Computed values

a perovskite cell of 8 SrTiO$_{3}$ units with co-substitution of 1 Sr by Na and 1 Ti by Ta (single special quasi-random structure, zero-stress relaxed, space group Cm (No. 8), pseudocubic axes with a ≤ b ≤ c, monodomain, 0 K, constant-strain conditions) was studied in r2SCAN+rVV10 with PBEsol's Born charges and ε∞ (remark: this method missed its lab check; seems to include a switch that may be irreversible; the cell is polar, so this may be a frozen ferroelectric's response; omits the quantum motion that keeps real SrTiO3 non-polar), where its permittivity between fields of ±1 MV/cm (along c) equals 218, its polarization induced by 1 MV/cm (along c, in the stiffer sense) equals 8.30 μC/cm², its energy density stored at 1 MV/cm (along c, in the stiffer sense) equals 3.80 J/cm³, its polarization induced by 1 MV/cm (along c, in the softer sense) equals 30.10 μC/cm² and its energy density stored at 1 MV/cm (along c, in the softer sense) equals 7.49 J/cm³.
a perovskite cell of 8 CaTiO$_{3}$ units with co-substitution of 2 Ca by Na and 2 Ti by Ta (one special quasirandom structure, stress-free geometry, space group P1, pseudocubic a ≤ b ≤ c, mechanically clamped single domain at 0 K) was studied in DFT (PBEsol) (remark: the same calculation in r2SCAN+rVV10 missed its lab check; the perovskite cell's tilts and polarity may come from its cation order; the cell is polar, so this may be a frozen ferroelectric's response; r2SCAN+rVV10 overestimates undoped CaTiO3's permittivity), where its permittivity between fields of ±1 MV/cm (along a) equals 128, its polarization induced by 1 MV/cm (along a, in the stiffer sense) equals 10.95 μC/cm², its energy density stored at 1 MV/cm (along a, in the stiffer sense) equals 4.50 J/cm³, its polarization induced by 1 MV/cm (along a, in the softer sense) equals 11.48 μC/cm² and its energy density stored at 1 MV/cm (along a, in the softer sense) equals 4.52 J/cm³.
Within r2SCAN+rVV10 with PBEsol's Born charges and ε∞, a (110) superlattice of perovskite SrTiO3 and SrZrO3 (1 and 3 cation planes in turn, stress-free, space group P21, pseudocubic axes a ≤ b, single domain at 0 K and fixed strain) (remark: not checked against measurements; the cell is polar, so this may be a frozen ferroelectric's response; omits the quantum motion that keeps real SrTiO3 non-polar) is found to have a permittivity between fields of ±1 MV/cm (normal to the layers) of 44.4, a polarization induced by 1 MV/cm (normal to the layers) of 3.85 μC/cm² and an energy density stored at 1 MV/cm (normal to the layers) of 1.92 J/cm³.